Simulation summary

With r2SCAN+rVV10, we obtain for a substrate-free Hf$_{0.5}$Zr$_{0.5}$O$_{2}$ film 8 cation layers thick, cut parallel to the (112) plane of the tetragonal P42/nmc crystal (indexed on a 3.6 × 3.6 × 5.2 Å cell, Hf and Zr in alternate planes, with 1 × (O replaced by 2 Cl) on each face per 37 Å² cell) (remark: not checked against measurements; the film left that phase as it relaxed, and what it became depends on the search) an excess stress per surface in the direction of the 5.06 Å cell edge (positive values tensile) of -1.84 N/m, an excess stress per surface transverse to the 5.06 Å cell edge (positive values tensile) of -0.63 N/m and a magnitude of the excess stress σ$_{xy}$ per face (x along the 5.06 Å cell edge) of 0.02 N/m. Calculations on a polar o-phase (Pca21) ZrO$_{2}$ (101) film with 12 layers of metal ions and vacuum on both sides (polar axis c, bare, faces named by its polarization as cut) with r2SCAN+rVV10 (remark: not checked against measurements; the film left that phase as it relaxed, and what it became depends on the search) yield an excess stress per surface in the direction of the 5.06 Å cell edge (positive values tensile) of -4.20 N/m, an excess stress per surface transverse to the 5.06 Å cell edge (positive values tensile) of 4.48 N/m and a magnitude of the excess stress σ$_{xy}$ per face (x along the 5.06 Å cell edge) of 0.04 N/m.